Calculated properties

At the r2SCAN level, K migration by the vacancy mechanism in Pd2Si [P-62m] (on Pd's site, paired with a vacancy of Pd) shows a QTAIM charge of K in the ground-state configuration of 0.69 e, a m_K, lowest-energy state of 0 μB, a relaxation volume in the lowest-energy state of 13.9 Å³, a closest K-Pd contact in the lowest-energy structure of 2.89 Å and a closest K-Si contact in the lowest-energy structure of 3.03 Å.